Compound & Space group & System & Functional & Remark & Result \\
\hline
ordered Cd$_{0.8}$Zn$_{0.2}$S$_{0.4}$Te$_{0.6}$ & Cm & neutral sulfur antisite on the tellurium site (STe) (next to 3 Cd and 1 Zn), supercell of 30 atoms & PBE & - & calculated electronic gap between occupied and empty levels 0.071 eV \\
ordered Ga$_{0.5}$Al$_{1.5}$O$_3$ & R3 & - & PBE & - & lattice parameter a 4.871 angstrom; cell length c 13.24 angstrom \\
CdI2-type HfS$_2$ & - & isolated sheet, 3-layer stack & PBE & - & ionization potential 6.35 eV \\
ordered Ga$_{0.5}$Al$_{0.5}$P & P$\bar{4}$m2 & neutral missing phosphorus atom (VP), 32 atoms per supercell, pure elements as reference & PBE & doubtful: it includes the strain energy of another functional's geometry & defect formation energy 3.55 eV \\
CoAgIr & Imm2 & - & PBEsol & - & V/N 14.0 Å³/atom \\
Co$_2$NiPt$_2$CuAl$_6$ & Pmm2 & - & r2SCAN & doubtful: it includes the strain energy of another functional's geometry & ΔH$_f$ -0.70 eV/atom \\
ordered Ge$_{0.5}$Si$_{0.5}$C & R3m & neutral germanium antisite on the carbon site (GeC) (next to 1 Ge and 3 Si), 28 atoms per supercell, pure elements as reference & PET-OMat-S (machine-learned potential) & - & defect formation energy 2.99 eV \\
MgCuClBr3 & Cm & - & r2SCAN+rVV10 & - & net magnetic moment μ 0.17 μB/atom \\
ordered In$_{0.5}$Al$_{0.5}$As$_{0.5}$Sb$_{0.5}$ & R3m & - & PBEsol & doubtful & near-Fermi-level density of states (DOS, window half-width ≈ 0.2 eV) 0.045 states/eV per atom \\
Ti$_2$AsPCl$_2$ & Pm & isolated sheet, 2-layer stack & PBE+D3(BJ) & - & average distance from each atom to its closest neighbor 2.451 angstrom; vertical distance between the top and bottom atoms 9.002 angstrom; average layer-to-layer distance 5.901 angstrom \\
thenardite (Na$_2$SO$_4$) & Fddd & (010) facet, 12.2 Å thick film & HSE03 & - & CBM depth below vacuum 1.73 eV \\
ordered Hf$_{0.5}$Ti$_{0.25}$Zr$_{0.25}$O$_2$ & P$\bar{4}$2m & - & r2SCAN & - & ΔH$_f$ -3.72 eV/atom \\
ordered Cd$_{0.75}$Zn$_{0.25}$Se & Cm & (010) facet, 8.4 Å thick film & PBEsol+D3(BJ) & - & ionization potential 5.83 eV \\
TiPt2S2Se4 & Cm & sheet, 1 layer & rev-vdW-DF2 & - & reciprocal of the direction-averaged inverse hole effective mass 0.288 m_e \\
VSe$_2$ & P$\bar{3}$m1 & antimony atom occupying a selenium lattice site (Sb$_{Se}$), (0001)-oriented, in-plane biaxial strain of +1.5%, 1 of 16 sites doped & r2SCAN & - & near-Fermi-level density of states (DOS, window half-width ≈ 0.4 eV) 0.519 states/eV per atom; highest spin moment of any atom 1.350 μB \\
ordered Sn$_{0.5}$Si$_{0.25}$Ge$_{0.25}$S$_2$ & - & isolated sheet & LDA & - & CBM depth below vacuum 6.01 eV \\
Sn2GeSiO8 & Cmm2 & (100) surface, 9.6 Å film & PBE & - & ionization potential 6.98 eV \\
alpha-cristobalite SiO2 & P41212 & (001) surface, 5.3 Å film & PBEsol & - & average distance from each atom to its closest neighbor 1.582 angstrom; film thickness (nucleus to nucleus) 4.133 angstrom; shortest interatomic distance 1.531 angstrom \\
ordered YSc$_{0.5}$In$_{0.5}$N$_2$ & R3m & neutral indium self-interstitial (In$_{i}$), 32 atoms per supercell, pure elements as reference & PBEsol & - & defect formation energy 8.61 eV \\
PbGeSi$_4$N$_8$ & Pm & - & HSE06@PBE & - & calculated band gap E$_g$ 2.84 eV \\
K4Na4O2I3Cl & Amm2 & - & MACE-MPA-0 (machine-learned potential) & - & V/N 30.8 Å³/atom \\
CSi9 & I-4m2 & neutral Si vacancy (site 5 of 5), 50-atom cell & PBE & - & average displacement of first-nearest-neighbor atoms away from the defect site -0.384 angstrom; maximum atomic displacement in the host lattice 0.490 angstrom \\
Sn2Ge5Si & P3m1 & - & r2SCAN & - & calculated electronic gap between occupied and empty levels 0.000 eV \\
BiSb$_3$Se$_5$S & Pm & - & LDA & doubtful: the gap is so narrow that the bands may be inverted & reciprocal of the direction-averaged inverse hole effective mass 0.186 m_e \\